Relaxed structures from a DFT study of the Si vacancy on Si-terminated C40 NbSi2(10-11)

They can include metastable forms and reference structures, such as a clean host or a free molecule. Learned potentials proposed many of the starting structures, and made any amorphous part.

A slab (Nb35Si84), relaxed in r2SCAN with the first 55 atoms held:
119
Lattice="11.9856 7.782 0 -11.9856 7.782 0 0 0 24" pbc="T T F"
Nb -3.596 2.395 6.5
Nb 1.199 2.395 6.5
Si -10.728 7.565 6.529
Si -5.934 7.565 6.529
Si -1.14 7.565 6.529
Si 3.654 7.565 6.529
Si 8.449 7.565 6.529
Nb -5.993 10.177 6.5
Nb -1.199 10.177 6.5
Nb 3.596 10.177 6.5
Si -4.794 4.656 7.028
Si 0 4.656 7.028
Si 4.794 4.656 7.028
Si -2.397 12.438 7.028
Si 2.397 12.438 7.028
Si -8.449 6.863 7.642
Si -3.654 6.863 7.642
Si 1.14 6.863 7.642
Si 5.934 6.863 7.642
Si -1.257 14.645 7.642
Si -1.257 1.638 7.699
Si -8.449 9.421 7.699
Si -3.654 9.42 7.699
Si 1.14 9.421 7.699
Si 5.934 9.421 7.699
Si -2.397 3.845 8.313
Si 2.397 3.845 8.313
Si -4.794 11.627 8.313
Si 0 11.627 8.313
Si 4.794 11.627 8.313
Si 1.257 0.936 8.812
Nb -5.993 6.106 8.841
Nb -1.199 6.106 8.841
Nb 3.596 6.106 8.841
Nb 8.39 6.106 8.841
Si -5.934 8.718 8.812
Si -1.14 8.718 8.812
Si 3.654 8.718 8.812
Si 8.449 8.718 8.812
Nb 1.199 13.888 8.841
Nb -4.794 3.143 9.426
Nb 0 3.143 9.426
Nb 4.794 3.143 9.426
Nb -2.397 10.925 9.426
Nb 2.397 10.925 9.426
Si -3.537 5.35 10.04
Si 1.257 5.35 10.04
Si 6.051 5.35 10.04
Nb -8.39 7.962 10.012
Nb -3.596 7.962 10.012
Nb 1.199 7.962 10.012
Nb 5.993 7.962 10.012
Nb 10.787 7.962 10.012
Si -1.14 13.132 10.04
Si 3.654 13.132 10.04
Si -2.396 2.438 10.529
Si 2.394 2.456 10.512
Si -4.791 10.234 10.504
Si -0.002 10.229 10.509
Si 4.787 10.226 10.505
Si -6.055 4.656 11.143
Si -1.258 4.627 11.174
Si 3.545 4.652 11.16
Si -10.866 7.189 11.236
Si -6.046 7.185 11.231
Si -1.267 7.171 11.245
Si 3.524 7.179 11.232
Si -3.635 12.439 11.159
Si 1.154 12.436 11.156
Si 8.337 7.196 11.252
Si -7.19 9.405 11.833
Si 7.167 9.395 11.849
Si -0.039 1.66 11.853
Si -2.418 9.404 11.85
Si 2.364 9.405 11.854
Nb -3.631 3.883 12.262
Nb 1.226 3.866 12.341
Nb -1.169 11.645 12.319
Nb 3.613 11.645 12.316
Nb -5.951 11.653 12.316
Si -8.347 6.489 12.401
Si -3.568 6.491 12.431
Si 1.225 6.503 12.405
Si 6.026 6.501 12.414
Si -1.168 14.287 12.446
Nb -9.58 8.747 12.914
Nb 4.748 8.741 12.944
Nb -4.812 8.764 12.951
Nb -0.026 8.762 12.958
Nb 9.548 8.779 13.001
Si 3.661 3.182 13.419
Si -3.529 10.986 13.428
Si 1.236 10.995 13.435
Si 6.034 10.957 13.396
Si -1.262 3.2 13.508
Nb -5.968 5.737 13.498
Nb -1.178 5.719 13.519
Nb 3.616 5.743 13.514
Nb 8.412 5.752 13.515
Nb 1.227 13.547 13.499
Si 0.068 0.348 13.992
Si -7.176 7.989 14.022
Si -2.409 8.002 14.053
Si 2.377 8.007 14.064
Si 7.164 8 14.071
Si 3.64 12.982 14.643
Si -3.768 2.721 14.68
Si -3.531 5.141 14.672
Si 1.224 5.213 14.656
Si 6.039 5.196 14.651
Si -6.02 10.449 14.749
Si 3.57 10.424 14.748
Si -1.136 12.99 14.664
Si 1.421 2.608 14.808
Si -1.246 10.436 14.76
Si -8.299 9.571 15.434
Si -3.606 9.613 15.417
Si 1.186 9.625 15.422
Si 5.921 9.591 15.405

A slab (Nb56Si136), relaxed in r2SCAN with the first 88 atoms held:
192
Lattice="9.5885 15.564 0 -9.5885 15.564 0 0 0 24" pbc="T T F"
Nb 1.199 2.395 6.5
Si -1.14 7.565 6.529
Si 3.654 7.565 6.529
Nb -5.993 10.177 6.5
Nb -1.198 10.177 6.5
Nb 3.596 10.177 6.5
Si -8.331 15.347 6.529
Si -3.537 15.347 6.529
Si 1.257 15.347 6.529
Si 6.051 15.347 6.529
Nb -3.596 17.959 6.5
Nb 1.199 17.959 6.5
Nb 5.993 17.959 6.5
Si -1.14 23.129 6.529
Si 3.654 23.129 6.529
Nb -1.198 25.741 6.5
Si 0 4.656 7.028
Si -7.191 12.438 7.028
Si -2.397 12.438 7.028
Si 2.397 12.438 7.028
Si 7.191 12.438 7.028
Si -4.794 20.22 7.028
Si 0 20.22 7.028
Si 4.794 20.22 7.028
Si -3.654 6.863 7.642
Si 1.14 6.863 7.642
Si -6.051 14.645 7.642
Si -1.257 14.645 7.642
Si 3.537 14.645 7.642
Si 8.331 14.645 7.642
Si -3.654 22.427 7.642
Si 1.14 22.427 7.642
Si -3.654 9.421 7.699
Si 1.14 9.421 7.699
Si -6.052 17.203 7.699
Si -1.257 17.203 7.699
Si 3.537 17.203 7.699
Si 8.331 17.203 7.699
Si -3.654 24.985 7.699
Si 1.14 24.985 7.699
Si -4.794 11.627 8.313
Si 0 11.627 8.313
Si 4.794 11.627 8.313
Si -7.191 19.409 8.313
Si -2.397 19.409 8.313
Si 2.397 19.409 8.313
Si 7.191 19.409 8.313
Si 0 27.191 8.313
Nb -1.198 6.106 8.841
Nb 3.596 6.106 8.841
Si -1.14 8.718 8.812
Si 3.654 8.718 8.812
Nb -8.39 13.888 8.841
Nb -3.596 13.888 8.841
Nb 1.199 13.888 8.841
Nb 5.993 13.888 8.841
Si -8.331 16.5 8.812
Si -3.537 16.5 8.812
Si 1.257 16.5 8.812
Si 6.052 16.5 8.812
Nb -1.198 21.67 8.841
Nb 3.596 21.67 8.841
Si -1.14 24.282 8.812
Si 3.654 24.282 8.812
Nb 0 3.143 9.426
Nb -2.397 10.925 9.426
Nb 2.397 10.925 9.426
Nb -4.794 18.707 9.426
Nb 0 18.707 9.426
Nb 4.794 18.707 9.426
Nb -2.397 26.489 9.426
Nb 2.397 26.489 9.426
Si 1.257 5.35 10.04
Nb -3.596 7.962 10.012
Nb 1.199 7.962 10.012
Si -5.934 13.132 10.04
Si -1.14 13.132 10.04
Si 3.654 13.132 10.04
Nb -5.993 15.744 10.012
Nb -1.198 15.744 10.012
Nb 3.596 15.744 10.012
Nb 8.39 15.744 10.012
Si -3.537 20.914 10.04
Si 1.257 20.914 10.04
Si 6.052 20.914 10.04
Nb -3.596 23.526 10.012
Nb 1.199 23.526 10.012
Si -1.14 28.696 10.04
Si -4.797 10.231 10.508
Si -0.002 10.231 10.508
Si 4.792 10.231 10.508
Si -7.194 18.013 10.508
Si -2.399 18.013 10.508
Si 2.395 18.013 10.508
Si 7.189 18.013 10.508
Si -0.002 25.795 10.508
Si -1.244 4.654 11.155
Si -1.263 7.188 11.237
Si 3.531 7.188 11.237
Si -3.641 12.436 11.155
Si 1.153 12.436 11.155
Si 5.948 12.436 11.155
Si -8.454 14.97 11.237
Si -3.66 14.97 11.237
Si 1.134 14.97 11.237
Si 5.929 14.97 11.237
Si -6.038 20.218 11.155
Si -1.244 20.218 11.155
Si 3.551 20.218 11.155
Si -1.263 22.752 11.237
Si 3.531 22.752 11.237
Si 1.153 28 11.155
Si -0.027 1.627 11.852
Si -2.424 9.409 11.852
Si 2.37 9.409 11.852
Si -4.821 17.191 11.852
Si -0.027 17.191 11.852
Si 4.767 17.191 11.852
Si -2.424 24.973 11.852
Si 2.37 24.973 11.852
Nb 1.229 3.865 12.32
Nb -5.963 11.647 12.32
Nb -1.168 11.647 12.32
Nb 3.626 11.647 12.32
Nb -3.566 19.429 12.32
Nb 1.229 19.429 12.32
Nb 6.023 19.429 12.32
Nb -1.168 27.211 12.32
Si -3.568 6.503 12.418
Si 1.226 6.503 12.418
Si -5.965 14.285 12.418
Si -1.171 14.285 12.418
Si 3.623 14.285 12.418
Si 8.417 14.285 12.418
Si -3.568 22.067 12.418
Si 1.226 22.067 12.418
Nb -4.823 8.766 12.956
Nb -0.029 8.766 12.956
Nb 4.766 8.766 12.956
Nb -7.22 16.548 12.956
Nb -2.426 16.548 12.956
Nb 2.368 16.548 12.956
Nb 7.163 16.548 12.956
Nb -0.029 24.33 12.956
Si -1.148 3.205 13.428
Si -3.545 10.987 13.428
Si 1.249 10.987 13.428
Si 6.043 10.987 13.428
Si -5.942 18.769 13.428
Si -1.148 18.769 13.428
Si 3.646 18.769 13.428
Si 1.249 26.551 13.428
Nb -1.181 5.755 13.507
Nb -3.578 13.537 13.507
Nb 1.216 13.537 13.507
Nb 6.011 13.537 13.507
Nb -5.975 21.319 13.507
Nb -1.181 21.319 13.507
Nb 3.614 21.319 13.507
Nb 1.216 29.101 13.507
Si -0.014 0.231 14.061
Si -2.411 8.013 14.061
Si 2.383 8.013 14.061
Si -4.808 15.795 14.061
Si -0.014 15.795 14.061
Si 4.78 15.795 14.061
Si -2.411 23.577 14.061
Si 2.383 23.577 14.061
Si 1.237 5.201 14.653
Si -5.954 12.983 14.653
Si -1.16 12.983 14.653
Si 3.634 12.983 14.653
Si -3.557 20.765 14.653
Si 1.237 20.765 14.653
Si 6.031 20.765 14.653
Si -1.16 28.547 14.653
Si 1.152 2.656 14.766
Si -6.04 10.438 14.766
Si -1.246 10.438 14.766
Si 3.549 10.438 14.766
Si -3.643 18.22 14.766
Si 1.152 18.22 14.766
Si 5.946 18.22 14.766
Si -1.246 26.002 14.766
Si -3.616 9.618 15.419
Si 1.178 9.618 15.419
Si -6.013 17.4 15.419
Si -1.219 17.4 15.419
Si 3.575 17.4 15.419
Si 8.369 17.4 15.419
Si -3.616 25.182 15.419
Si 1.178 25.182 15.419

A slab (Nb56Si135), relaxed in r2SCAN with the first 88 atoms held:
191
Lattice="9.5885 15.564 0 -9.5885 15.564 0 0 0 24" pbc="T T F"
Nb 1.199 2.395 6.5
Si -1.14 7.565 6.529
Si 3.654 7.565 6.529
Nb -5.993 10.177 6.5
Nb -1.198 10.177 6.5
Nb 3.596 10.177 6.5
Si -8.331 15.347 6.529
Si -3.537 15.347 6.529
Si 1.257 15.347 6.529
Si 6.051 15.347 6.529
Nb -3.596 17.959 6.5
Nb 1.199 17.959 6.5
Nb 5.993 17.959 6.5
Si -1.14 23.129 6.529
Si 3.654 23.129 6.529
Nb -1.198 25.741 6.5
Si 0 4.656 7.028
Si -7.191 12.438 7.028
Si -2.397 12.438 7.028
Si 2.397 12.438 7.028
Si 7.191 12.438 7.028
Si -4.794 20.22 7.028
Si 0 20.22 7.028
Si 4.794 20.22 7.028
Si -3.654 6.863 7.642
Si 1.14 6.863 7.642
Si -6.051 14.645 7.642
Si -1.257 14.645 7.642
Si 3.537 14.645 7.642
Si 8.331 14.645 7.642
Si -3.654 22.427 7.642
Si 1.14 22.427 7.642
Si -3.654 9.421 7.699
Si 1.14 9.421 7.699
Si -6.052 17.203 7.699
Si -1.257 17.203 7.699
Si 3.537 17.203 7.699
Si 8.331 17.203 7.699
Si -3.654 24.985 7.699
Si 1.14 24.985 7.699
Si -4.794 11.627 8.313
Si 0 11.627 8.313
Si 4.794 11.627 8.313
Si -7.191 19.409 8.313
Si -2.397 19.409 8.313
Si 2.397 19.409 8.313
Si 7.191 19.409 8.313
Si 0 27.191 8.313
Nb -1.198 6.106 8.841
Nb 3.596 6.106 8.841
Si -1.14 8.718 8.812
Si 3.654 8.718 8.812
Nb -8.39 13.888 8.841
Nb -3.596 13.888 8.841
Nb 1.199 13.888 8.841
Nb 5.993 13.888 8.841
Si -8.331 16.5 8.812
Si -3.537 16.5 8.812
Si 1.257 16.5 8.812
Si 6.052 16.5 8.812
Nb -1.198 21.67 8.841
Nb 3.596 21.67 8.841
Si -1.14 24.282 8.812
Si 3.654 24.282 8.812
Nb 0 3.143 9.426
Nb -2.397 10.925 9.426
Nb 2.397 10.925 9.426
Nb -4.794 18.707 9.426
Nb 0 18.707 9.426
Nb 4.794 18.707 9.426
Nb -2.397 26.489 9.426
Nb 2.397 26.489 9.426
Si 1.257 5.35 10.04
Nb -3.596 7.962 10.012
Nb 1.199 7.962 10.012
Si -5.934 13.132 10.04
Si -1.14 13.132 10.04
Si 3.654 13.132 10.04
Nb -5.993 15.744 10.012
Nb -1.198 15.744 10.012
Nb 3.596 15.744 10.012
Nb 8.39 15.744 10.012
Si -3.537 20.914 10.04
Si 1.257 20.914 10.04
Si 6.052 20.914 10.04
Nb -3.596 23.526 10.012
Nb 1.199 23.526 10.012
Si -1.14 28.696 10.04
Si 0.001 10.233 10.506
Si 4.791 10.227 10.503
Si -4.817 10.253 10.544
Si -7.193 18.015 10.506
Si -2.393 18.019 10.512
Si 2.376 18.029 10.541
Si 7.19 18.008 10.511
Si -0.014 25.802 10.547
Si 5.931 12.431 11.14
Si -1.244 4.645 11.155
Si -1.249 7.183 11.234
Si 3.513 7.179 11.222
Si -3.636 12.437 11.17
Si 1.152 12.433 11.153
Si -8.437 14.993 11.215
Si -3.624 14.988 11.229
Si 1.116 14.965 11.221
Si 5.923 14.977 11.232
Si -6.033 20.218 11.157
Si -1.246 20.223 11.162
Si 3.569 20.207 11.152
Si 3.545 22.748 11.202
Si -1.282 22.757 11.232
Si 1.152 27.991 11.187
Si -0.033 1.636 11.843
Si -2.397 9.41 11.836
Si 2.357 9.41 11.848
Si -4.813 17.212 11.83
Si 2.392 24.994 11.842
Si -0.007 17.236 11.862
Si 4.781 17.179 11.856
Si -2.386 24.983 11.906
Si 8.454 14.33 12.238
Si 1.281 22.072 12.198
Nb 1.23 3.856 12.325
Nb 3.62 11.632 12.33
Nb -1.17 11.657 12.311
Si -5.925 14.318 12.296
Nb -3.565 19.435 12.322
Nb 6.017 19.414 12.323
Si -3.539 6.462 12.407
Si 1.214 6.497 12.409
Si -1.153 14.298 12.405
Si 3.637 14.255 12.392
Nb 1.247 19.488 12.449
Si -3.575 22.072 12.393
Nb -1.211 27.276 12.367
Nb -5.987 11.668 12.49
Nb -4.78 8.702 12.863
Nb 4.729 8.744 12.921
Nb 2.396 16.484 12.9
Nb -0.034 8.779 12.954
Nb -7.218 16.533 12.953
Nb 7.158 16.524 12.996
Nb -2.403 16.571 12.972
Nb 0.006 24.201 12.95
Si 1.246 10.992 13.442
Si 6.027 10.961 13.438
Si -5.933 18.763 13.432
Si 1.081 26.474 13.434
Si -1.152 3.188 13.451
Nb -1.175 5.73 13.504
Si -3.525 10.969 13.468
Nb 1.218 13.541 13.49
Nb 6.03 13.526 13.478
Nb -8.361 13.572 13.51
Nb -3.544 13.56 13.496
Si 3.633 18.747 13.451
Si -1.139 18.818 13.517
Nb -5.985 21.32 13.502
Nb 3.65 21.331 13.474
Nb -1.211 21.364 13.489
Si -2.382 7.967 14.032
Si 2.361 8.009 14.036
Si 2.481 23.668 14.006
Si 0.017 0.309 14.073
Si 4.752 15.728 14.078
Si 0.009 15.798 14.059
Si -4.776 15.855 14.05
Si -2.548 23.562 14.079
Si 8.399 13.639 14.505
Si 1.166 21.663 14.528
Si 3.626 12.986 14.627
Si -5.895 13.535 14.582
Si 1.243 5.215 14.65
Si 3.517 10.336 14.728
Si -1.144 12.98 14.659
Si 1.23 17.989 14.697
Si 6.047 20.733 14.666
Si -3.568 20.771 14.657
Si 1.171 2.661 14.77
Si -5.718 10.064 14.815
Si -1.182 10.475 14.766
Si -3.658 18.241 14.779
Si 5.932 18.229 14.79
Si 2.348 27.268 15.261
Si 1.197 9.599 15.439
Si 5.77 9.588 15.375
Si 3.549 17.335 15.396
Si -6.015 17.419 15.437
Si -3.462 9.542 15.459
Si -1.207 17.38 15.455
Si 8.396 17.438 15.483

A slab (Nb56Si135), relaxed in r2SCAN with the first 88 atoms held:
191
Lattice="9.5885 15.564 0 -9.5885 15.564 0 0 0 24" pbc="T T F"
Nb 1.199 2.395 6.5
Si -1.14 7.565 6.529
Si 3.654 7.565 6.529
Nb -5.993 10.177 6.5
Nb -1.198 10.177 6.5
Nb 3.596 10.177 6.5
Si -8.331 15.347 6.529
Si -3.537 15.347 6.529
Si 1.257 15.347 6.529
Si 6.051 15.347 6.529
Nb -3.596 17.959 6.5
Nb 1.199 17.959 6.5
Nb 5.993 17.959 6.5
Si -1.14 23.129 6.529
Si 3.654 23.129 6.529
Nb -1.198 25.741 6.5
Si 0 4.656 7.028
Si -7.191 12.438 7.028
Si -2.397 12.438 7.028
Si 2.397 12.438 7.028
Si 7.191 12.438 7.028
Si -4.794 20.22 7.028
Si 0 20.22 7.028
Si 4.794 20.22 7.028
Si -3.654 6.863 7.642
Si 1.14 6.863 7.642
Si -6.051 14.645 7.642
Si -1.257 14.645 7.642
Si 3.537 14.645 7.642
Si 8.331 14.645 7.642
Si -3.654 22.427 7.642
Si 1.14 22.427 7.642
Si -3.654 9.421 7.699
Si 1.14 9.421 7.699
Si -6.052 17.203 7.699
Si -1.257 17.203 7.699
Si 3.537 17.203 7.699
Si 8.331 17.203 7.699
Si -3.654 24.985 7.699
Si 1.14 24.985 7.699
Si -4.794 11.627 8.313
Si 0 11.627 8.313
Si 4.794 11.627 8.313
Si -7.191 19.409 8.313
Si -2.397 19.409 8.313
Si 2.397 19.409 8.313
Si 7.191 19.409 8.313
Si 0 27.191 8.313
Nb -1.198 6.106 8.841
Nb 3.596 6.106 8.841
Si -1.14 8.718 8.812
Si 3.654 8.718 8.812
Nb -8.39 13.888 8.841
Nb -3.596 13.888 8.841
Nb 1.199 13.888 8.841
Nb 5.993 13.888 8.841
Si -8.331 16.5 8.812
Si -3.537 16.5 8.812
Si 1.257 16.5 8.812
Si 6.052 16.5 8.812
Nb -1.198 21.67 8.841
Nb 3.596 21.67 8.841
Si -1.14 24.282 8.812
Si 3.654 24.282 8.812
Nb 0 3.143 9.426
Nb -2.397 10.925 9.426
Nb 2.397 10.925 9.426
Nb -4.794 18.707 9.426
Nb 0 18.707 9.426
Nb 4.794 18.707 9.426
Nb -2.397 26.489 9.426
Nb 2.397 26.489 9.426
Si 1.257 5.35 10.04
Nb -3.596 7.962 10.012
Nb 1.199 7.962 10.012
Si -5.934 13.132 10.04
Si -1.14 13.132 10.04
Si 3.654 13.132 10.04
Nb -5.993 15.744 10.012
Nb -1.198 15.744 10.012
Nb 3.596 15.744 10.012
Nb 8.39 15.744 10.012
Si -3.537 20.914 10.04
Si 1.257 20.914 10.04
Si 6.052 20.914 10.04
Nb -3.596 23.526 10.012
Nb 1.199 23.526 10.012
Si -1.14 28.696 10.04
Si -4.794 10.228 10.504
Si -0.002 10.224 10.508
Si 4.792 10.233 10.505
Si -7.204 18.021 10.544
Si -2.421 18.033 10.544
Si 2.398 18.016 10.507
Si 7.186 18.011 10.507
Si 0 25.799 10.507
Si -1.261 4.651 11.144
Si -3.636 12.425 11.15
Si -1.276 7.194 11.23
Si 3.551 7.212 11.217
Si 1.154 12.43 11.153
Si 5.949 12.437 11.154
Si -3.671 14.949 11.22
Si -8.455 14.966 11.23
Si 1.145 14.966 11.235
Si 5.914 14.963 11.223
Si -6.039 20.211 11.185
Si -1.241 20.217 11.168
Si 3.549 20.217 11.157
Si -1.238 22.765 11.22
Si 3.534 22.753 11.233
Si 1.155 28.004 11.157
Si 2.367 9.418 11.842
Si -0.004 17.192 11.837
Si 4.758 17.196 11.849
Si -2.423 24.998 11.829
Si 2.372 24.971 11.849
Si 0 1.638 11.902
Si -2.419 9.402 11.855
Si -4.793 17.203 11.851
Si 1.267 6.548 12.236
Nb -5.96 11.638 12.316
Nb -1.166 11.631 12.317
Nb 3.626 11.639 12.322
Nb 1.225 19.442 12.313
Nb 6.017 19.422 12.333
Si -3.531 22.105 12.298
Nb -1.169 27.222 12.323
Nb 1.185 3.931 12.366
Si -3.572 6.504 12.406
Si -1.144 14.245 12.411
Si -5.96 14.252 12.393
Si 3.614 14.281 12.408
Si 8.424 14.292 12.403
Si 1.248 22.078 12.412
Nb -3.587 19.458 12.481
Nb -7.194 16.463 12.901
Nb -2.382 16.484 12.87
Nb 7.136 16.521 12.93
Nb -0.025 24.332 12.946
Nb -0.029 8.738 12.984
Nb -4.825 8.767 12.953
Nb 4.766 8.756 12.961
Nb 2.366 16.561 12.951
Si -1.166 3.188 13.431
Si -3.545 10.977 13.434
Si 1.247 10.975 13.438
Si 6.044 10.991 13.437
Si -6.102 18.706 13.426
Si 3.648 18.778 13.448
Si 1.253 26.554 13.428
Nb -1.174 5.759 13.482
Nb -3.551 13.527 13.492
Nb 1.23 13.516 13.503
Nb 6.006 13.539 13.498
Si -1.132 18.756 13.466
Nb -1.147 21.348 13.493
Nb 3.61 21.325 13.501
Nb -5.961 21.354 13.512
Nb 1.231 29.106 13.515
Si -4.787 15.792 13.98
Si 0.017 15.755 14.032
Si 4.762 15.794 14.036
Si -0.082 0.223 14.065
Si -2.441 7.998 14.07
Si 2.411 8.091 14.075
Si -2.38 23.644 14.051
Si 2.386 23.581 14.067
Si 1.201 5.856 14.5
Si 6.02 20.778 14.631
Si -3.496 21.309 14.582
Si -1.159 28.572 14.645
Si -5.923 12.976 14.654
Si -1.137 12.955 14.659
Si 3.644 12.998 14.652
Si 5.918 18.118 14.728
Si 1.25 20.761 14.659
Si -6.031 10.444 14.764
Si -1.267 10.433 14.766
Si 3.564 10.452 14.776
Si -3.339 17.835 14.779
Si 1.209 18.25 14.762
Si -1.206 26.009 14.771
Si -4.839 19.479 15.267
Si -3.617 9.608 15.435
Si 3.593 17.381 15.437
Si 8.18 17.364 15.361
Si -3.599 25.219 15.443
Si 1.187 25.184 15.425
Si 1.18 9.664 15.459
Si -1.076 17.33 15.456

A slab (Nb56Si135), relaxed in r2SCAN with the first 88 atoms held:
191
Lattice="9.5885 15.564 0 -9.5885 15.564 0 0 0 24" pbc="T T F"
Nb 1.199 2.395 6.5
Si -1.14 7.565 6.529
Si 3.654 7.565 6.529
Nb -5.993 10.177 6.5
Nb -1.198 10.177 6.5
Nb 3.596 10.177 6.5
Si -8.331 15.347 6.529
Si -3.537 15.347 6.529
Si 1.257 15.347 6.529
Si 6.051 15.347 6.529
Nb -3.596 17.959 6.5
Nb 1.199 17.959 6.5
Nb 5.993 17.959 6.5
Si -1.14 23.129 6.529
Si 3.654 23.129 6.529
Nb -1.198 25.741 6.5
Si 0 4.656 7.028
Si -7.191 12.438 7.028
Si -2.397 12.438 7.028
Si 2.397 12.438 7.028
Si 7.191 12.438 7.028
Si -4.794 20.22 7.028
Si 0 20.22 7.028
Si 4.794 20.22 7.028
Si -3.654 6.863 7.642
Si 1.14 6.863 7.642
Si -6.051 14.645 7.642
Si -1.257 14.645 7.642
Si 3.537 14.645 7.642
Si 8.331 14.645 7.642
Si -3.654 22.427 7.642
Si 1.14 22.427 7.642
Si -3.654 9.421 7.699
Si 1.14 9.421 7.699
Si -6.052 17.203 7.699
Si -1.257 17.203 7.699
Si 3.537 17.203 7.699
Si 8.331 17.203 7.699
Si -3.654 24.985 7.699
Si 1.14 24.985 7.699
Si -4.794 11.627 8.313
Si 0 11.627 8.313
Si 4.794 11.627 8.313
Si -7.191 19.409 8.313
Si -2.397 19.409 8.313
Si 2.397 19.409 8.313
Si 7.191 19.409 8.313
Si 0 27.191 8.313
Nb -1.198 6.106 8.841
Nb 3.596 6.106 8.841
Si -1.14 8.718 8.812
Si 3.654 8.718 8.812
Nb -8.39 13.888 8.841
Nb -3.596 13.888 8.841
Nb 1.199 13.888 8.841
Nb 5.993 13.888 8.841
Si -8.331 16.5 8.812
Si -3.537 16.5 8.812
Si 1.257 16.5 8.812
Si 6.052 16.5 8.812
Nb -1.198 21.67 8.841
Nb 3.596 21.67 8.841
Si -1.14 24.282 8.812
Si 3.654 24.282 8.812
Nb 0 3.143 9.426
Nb -2.397 10.925 9.426
Nb 2.397 10.925 9.426
Nb -4.794 18.707 9.426
Nb 0 18.707 9.426
Nb 4.794 18.707 9.426
Nb -2.397 26.489 9.426
Nb 2.397 26.489 9.426
Si 1.257 5.35 10.04
Nb -3.596 7.962 10.012
Nb 1.199 7.962 10.012
Si -5.934 13.132 10.04
Si -1.14 13.132 10.04
Si 3.654 13.132 10.04
Nb -5.993 15.744 10.012
Nb -1.198 15.744 10.012
Nb 3.596 15.744 10.012
Nb 8.39 15.744 10.012
Si -3.537 20.914 10.04
Si 1.257 20.914 10.04
Si 6.052 20.914 10.04
Nb -3.596 23.526 10.012
Nb 1.199 23.526 10.012
Si -1.14 28.696 10.04
Si -4.795 10.233 10.509
Si -0.004 10.229 10.506
Si 4.791 10.226 10.507
Si -7.192 18 10.527
Si -2.405 18.023 10.526
Si 2.408 18.016 10.495
Si 7.189 18.01 10.504
Si -0.002 25.794 10.509
Si -1.259 4.663 11.144
Si -3.644 12.446 11.147
Si 3.568 20.229 11.148
Si -1.262 7.192 11.233
Si 3.519 7.174 11.241
Si 1.152 12.422 11.153
Si 5.947 12.432 11.155
Si 1.156 14.947 11.234
Si -8.451 14.975 11.245
Si -3.661 14.989 11.247
Si 5.927 14.963 11.232
Si -6.064 20.191 11.165
Si -1.262 20.222 11.158
Si -1.257 22.753 11.241
Si 3.531 22.757 11.233
Si 1.151 28 11.159
Si -0.026 1.615 11.849
Si 0.028 17.157 11.801
Si 4.781 17.19 11.84
Si -2.425 24.978 11.844
Si -2.425 9.409 11.851
Si 2.369 9.404 11.853
Si -4.828 17.229 11.89
Si 2.369 24.975 11.852
Nb 1.162 3.886 12.257
Nb -5.96 11.647 12.328
Nb -1.168 11.649 12.319
Nb 3.627 11.64 12.32
Nb 1.265 19.428 12.316
Nb 6.023 19.435 12.313
Si -3.563 22.08 12.335
Nb -1.166 27.208 12.323
Si -3.568 6.509 12.409
Si 1.221 6.495 12.432
Si -5.981 14.265 12.401
Si -1.171 14.283 12.415
Si 3.631 14.276 12.421
Si 8.42 14.281 12.418
Nb -3.579 19.45 12.382
Si 1.215 22.067 12.422
Nb 7.151 16.534 12.945
Nb 2.395 16.552 12.936
Nb -4.824 8.766 12.957
Nb -0.03 8.762 12.958
Nb 4.768 8.761 12.953
Nb -7.239 16.55 12.987
Nb -2.399 16.557 12.962
Nb -0.033 24.326 12.961
Si -0.988 18.725 13.339
Si -1.148 3.187 13.404
Si -3.547 10.982 13.429
Si 1.25 10.977 13.439
Si 6.045 10.981 13.438
Si 3.67 18.78 13.416
Si 1.249 26.543 13.436
Nb -1.184 5.751 13.501
Nb -3.558 13.529 13.502
Nb 1.227 13.518 13.499
Nb 6.014 13.529 13.505
Si -6.088 18.763 13.489
Nb -5.977 21.293 13.5
Nb -1.199 21.282 13.535
Nb 3.614 21.325 13.497
Nb 1.217 29.095 13.516
Si -4.831 15.752 13.946
Si 0.038 15.775 13.989
Si -0.028 0.22 14.067
Si -2.415 8.005 14.061
Si 2.382 8.007 14.054
Si 4.782 15.792 14.054
Si -2.417 23.571 14.066
Si 2.381 23.582 14.061
Si 1.247 20.78 14.645
Si 6.025 20.773 14.641
Si 1.051 2.715 14.677
Si 1.259 5.134 14.67
Si -5.929 12.998 14.652
Si -1.136 12.952 14.662
Si 3.642 12.966 14.656
Si 1.246 18.224 14.741
Si 5.997 18.222 14.75
Si -3.604 21.141 14.682
Si -1.162 28.545 14.656
Si -6.032 10.44 14.775
Si -1.248 10.439 14.77
Si 3.547 10.418 14.762
Si -1.238 26.008 14.775
Si -2.679 18.928 14.921
Si -3.618 9.608 15.419
Si 1.184 9.599 15.425
Si 3.605 17.423 15.408
Si 8.337 17.382 15.411
Si -3.619 25.181 15.431
Si 1.183 25.177 15.435
Si -0.938 17.376 15.499
